Pt4Pd5Ge4 (I4/m) | DFT-PBEsol | formation energy -0.45 eV/atom
Zn2HfO4 (Pbam) | DFT-PBEsol | bulk modulus 171 GPa